* amorphous InGaZnO_x (In/Ga/Zn molar ratio 1/3/6), In atom (bonded to 5 O; to 6 O without the defect; 2.43 Å from the defect) at an O vacancy (charge +2; the missing O was bonded to 3 In and 1 Zn; nearest metals Zn at 2.4 Å, In at 2.4 Å, In at 2.5 Å, In at 2.7 Å and In at 2.9 Å): r2SCAN (remark: such values missed their lab check, which had only other elements; a learned potential made the glass; includes a lasting rearrangement of the glass) quadrupole coupling C_Q of ¹¹⁵In 235 MHz, field-gradient asymmetry η 0.47
* GeH4 + SiCl4 → GeH3Cl + SiHCl3 TS (ligand exchange, gas phase), singlet path: ωB97X-D3(BJ) Ge-H distance (breaking bond) 1.80 Å, Ge-H Mayer bond order (breaking bond) 0.37, Si-Cl distance (breaking bond) 2.21 Å, Si-Cl Mayer bond order (breaking bond) 0.81, Ge-Cl distance (forming bond) 2.46 Å, Ge-Cl Mayer bond order (forming bond) 0.47
* α-cristobalite SiO2(101) with 4.9 single silanols per nm², band of the Se-H stretch of SeH bonded to Hf (one mode per cell) at the reacting site after the step O-HfCl3* + H2Se → O-HfCl2(SeH)* + HCl (earlier: HfCl4 binds at O-H and loses Cl as HCl), 1.6 nm² cell: PBEsol (remark: such values missed their lab check in r2SCAN+rVV10; the product may have lower forms) harmonic wavenumber 2329 cm-1
* Ni2Al3 (No. 164), freestanding 2.84 nm thick membrane with (10-10) surface orientation, made, 25 atomic layers, both faces Al-terminated, 300 K, current along [1-210]: PBEsol on rescaled r²SCAN geometries (remark: not checked against measurements) ballistic conductance per width 19.8 G₀/nm, ballistic conductance per cross-sectional area 0.539 ×10¹⁵ S/m², ratio to the bulk's ballistic conductance per area 0.904, ratio to the bulk's conductivity (at the same constant relaxation time) 0.766